Calculated properties

A C atom (in C2H4O2; bonded to 2 O and C, and to Si of the surface) of reacted acetic acid (inserted into a surface Si-Si bond) on clean Si(111)-(2×2) adatom–rest-atom surface (surface concentration Γ = 0.65 nm⁻²) was studied in r2SCAN+rVV10 (remark: the real surface's full reconstruction is left out; other products may be lower), where its smallest bonded C–O distance equals 1.38 Å, its longest C–O bond length equals 1.46 Å, its C–C bond length equals 1.51 Å, its interatomic distance of the C-Si bond (adsorbate to substrate) equals 2.00 Å and its perpendicular height above the outermost heavy atom of the adsorbate-free substrate equals 0.8 Å.
V_O + N near the interface of a-SiO2 on a-InGaZnO4 (2.2 Å from interface 2 on the amorphous InGaZnO4 side) was studied in HSE06 (remark: one site in one model; a metastable level; the glass itself may hold the carrier; the passivant doesn't stay bonded at the defect; the defect moves or rebonds away from this site; includes a wider rearrangement of the stack; an unsure charge correction; this method missed its lab check), where its E(+4/+3) − E_V, with E_V of amorphous InGaZnO4 equals 1.92 eV.
Ti on Al's site next to Zr on Al's site in wurtzite AlN (P63mc) (in its lowest form at each charge) was studied in DD-r2SCAN (remark: the spin is unsure; not checked against measurements), where its Ω_rel for q = -1 with E_F at the valence-band maximum equals 14.6 Å^3, its relaxation volume of the defect with charge -1, electron chemical potential at the CBM equals 7.6 Å^3, its dE_f/dε_∥ ((001) biaxial strain, tension positive, charge state -1, E_F = E_VBM) equals -580 meV/%, its strain sensitivity of the defect formation energy under [100] uniaxial tensile stress, signed minimum over orientations (q = -1, Fermi level at VBM) equals -225 meV/% and its maximum strain derivative of the defect formation energy over orientations, uniaxial tension along [100], charge state -1, Fermi level at the VBM equals -197 meV/%.
Within HSE06 on r2SCAN+rVV10 geometries, Eu-doped tetragonal (P42/nmc) ZrO2 with Eu on 12.5% of cation sites and compensating vacancies on 3.12% of O sites (relaxed lattice parameters and positions (zero stress), one Zr28Eu4O62 SQS, no configurational averaging) (remark: not checked against measurements; 4f levels left out) is found to have a calculated VBM–CBM gap (counting any defect levels) of 5.57 eV.
the reaction Ru(cymene)(tmm)* → Ru(cymene)* + tmm* on Ru(0001) precovered with 5.0 O per nm² (1.59 nm² cell, cymene: p-cymene, tmm: trimethylenemethane) was studied in harmonic transition-state theory on optB88-vdW//rev-vdW-DF2 (remark: the same calculation in rev-vdW-DF2 missed its lab check on clean surfaces' barriers; the path may rise further; any barrier to entering the layer is left out; only an estimate, as no saddle converged; may be too fast, as any rise to the separated fragments isn't counted), where its decadic logarithm of the reactive sticking coefficient at 300 °C in the absence of blocking by the layer equals -2.9.
Within r2SCAN+rVV10//rev-vdW-DF2, the reaction Sc(N(CH3)2)3* → Sc(N(CH3)2)2* + N(CH3)2* on Al/Sc-terminated Al3Sc(111) precovered with 3.4 CH3CH(CH2)CH3 per nm² (A = 2.03 nm²) (remark: the same calculation in rev-vdW-DF2 missed its lab check on clean surfaces' barriers; the saddle has no imaginary mode on a rigid slab) is found to have a forward activation barrier from the adsorbed reactant of 1.19 eV and a transition-state energy referenced to the vapour-phase reactant of 0.32 eV.
Within r2SCAN, a Si–Hf defect pair (Si_Y–Hf_Y) in cubic Y2O3 (q = -2, sites: Y (6 O at 2.25–2.33 Å) and Y (6 O at 2.28 Å)) (remark: such values missed their lab check) is found to have an initial-state shift in O 1s core-electron binding energy (ΔCEBE) from its perfect-crystal value, for a single atom 2.0 Å from the defect center of -1.05 eV, an initial-state shift in O 1s core-electron binding energy (ΔCEBE) from its perfect-crystal value, for a single atom 2.1 Å from the defect center of -0.64 eV, an initial-state shift in O 1s core-electron binding energy (ΔCEBE) from its perfect-crystal value, for a single atom 2.3 Å from the defect center of 0.17 eV, an O 1s BE shift vs. the defect-free crystal in the initial-state approximation (single atom 3.2 Å from the defect centre, 3rd highest in value of 3 environments at this distance) of -1.15 eV, an initial-state O 1s core-level shift (ΔBE) from pristine bulk for one atom in the shell 3.2 Å from the defect center, ranked 2nd of the shell's 3 site classes by decreasing value of -0.18 eV and an initial-state O 1s ΔBE referenced to the defect-free host (1 atom, distance to defect center 3.2 Å, algebraic maximum over 3 nonequivalent sites at that distance) of 0.05 eV.
Within CCSD(T)//ωB97X-D3(BJ), the gas-phase dissociative ionization e⁻ + SiCl3(NHtBu) → SiCl2(NHtBu)⁺ + Cl + 2 e⁻ (remark: not checked against measurements) is found to have a thermodynamic threshold (T = 0 K) of 11.38 eV.